First-principles data

1. W [Im-3m]: r2SCAN meta-GGA density 19.19 g/cm³, cohesive energy per atom 7.97 eV/atom, DOS(EF) 0.375 per eV per atom; vs lab value: density 19.3 g/cm³ (bulk), cohesive energy 8.8 eV per atom (heat of atomization)
2. MgN2Zr [I4_1/amd]: r2SCAN meta-GGA density 5.21 g/cm³, formation energy ΔEcp relative to the most competing phases -112 meV atom⁻¹, cohesive energy per atom 5.85 eV/atom
3. HfO4Sn [Cmmm]: r2SCAN meta-GGA (remark: no self-trapped carrier was found) stabilization energy due to electron self-trapping 0.00 eV, energy gain from electron self-localization on a metal or metalloid atom 0.00 eV
4. Ca3CuPd2 [Pnma]: r2SCAN meta-GGA formation enthalpy -0.50 eV/atom